r2SCAN predicts that NiAs-type manganese arsenide has a volumetric mass density of 6.22 g/cm3, an energy relative to competing phases of -66 meV/atom, a cohesive energy E$_c$ of 3.50 eV/atom and a total DOS at the Fermi energy of 0.40 per eV per atom. In the lab, it shows a density of 6.18 g/cm³. r²SCAN+rVV10 gives BiSc$_2$AlTe$_5$ (P2$_1$/m, no. 11) (spin polarization neglected) a volumetric mass density of 5.42 g/cm3, a cohesive energy E$_c$ of 3.93 eV/atom and a total DOS at the Fermi energy of 0.136 per eV per atom.